{"formula": "charge-compensated Nd-doped tetragonal HfO2 (P42/nmc) with Nd on 12.5% of cation sites and vacancies on 3.12% of O sites", "case": "zero pressure, one Hf28Nd4O62 SQS", "xc": "r2SCAN+rVV10", "remark": "the tetragonal cell is distorted, and is tetragonal only on average", "average effective coordination number of Nd": 7.6, "mean bond distance of Nd to its bonded neighbours [angstrom]": 2.397, "average effective coordination number of Hf": 6.7, "mean bond distance of Hf to its bonded neighbours [angstrom]": 2.141, "average effective coordination number of O": 3.4, "mean bond distance of O to its bonded neighbours [angstrom]": 2.158}